{"formula": "NaBiHf2O6", "sg": "C2/m", "case": "on the lattice of NaBiTi2O6", "xc": "r²SCAN", "calculated band gap Eg [eV]": 3.23}
{"formula": "CaZnSeTe", "sg": "R3m", "xc": "AM05", "lowest ω_opt(Γ) (< 0 if imaginary) [cm⁻¹]": 23.48}
{"formula": "MnHfF6 (manganese hafnium fluoride)", "sg": "R-3", "xc": "MACE-MPA-0 (machine-learned potential)", "remark": "doubtful", "Hill shear modulus [GPa]": 24.23, "isotropic Young's modulus in the Voigt–Reuss–Hill (VRH) scheme [GPa]": 66.48, "elastic constant C11 [GPa]": 179.8, "elastic constant C12 [GPa]": 39.79, "elastic constant C44 [GPa]": 9.62, "Poisson's ratio (Hill)": 0.372}
{"formula": "ordered NbCo2Al0.5Ga0.5", "sg": "P4/mmm", "case": "P4/mmm atomic arrangement with 33% mixed pairs", "xc": "r²SCAN", "N(E) within ~0.4 eV of EF [states/eV per atom]": 0.710}
{"formula": "Mg2ZrHfN4", "sg": "P2/m", "xc": "r²SCAN", "remark": "doubtful", "electron band mass [m0]": 0.37}
{"formula": "SrZnO2 (strontium zinc oxide)", "sg": "P4/mmm", "xc": "PET-OMat-S (machine-learned potential)", "Hill shear modulus [GPa]": 49.30, "isotropic Young's modulus in the Voigt–Reuss–Hill (VRH) scheme [GPa]": 126.5, "elastic constant C11 [GPa]": 194.6, "elastic constant C12 [GPa]": 141.7, "elastic constant C13 [GPa]": 25.47, "elastic constant C33 [GPa]": 150.5}
{"formula": "Pb3Zn2S5 (lead zinc sulfide)", "sg": "I4/mmm", "xc": "HISS+SOC", "calculated band gap Eg [eV]": 0.69}
{"formula": "Sc4ZrFe5 intermetallic", "sg": "P4/mmm", "xc": "HSE", "remark": "doubtful: it relaxed to a cell whose proportions differ from the given one's by over 8%", "magnetic moment per atom [μ_B/atom]": 1.22}